Crystal, Space group, System, Method, Remark, Surface energy [J m-2]
CoReB (100), "Pnma, #62", t_film = 5.6 Å, PBEsol, -, 3.8
Pd2Ca2Ge (100), "Fdd2, #43", t_film = 4.9 Å, PBE, doubtful: it includes the strain energy of another functional's geometry, 1.1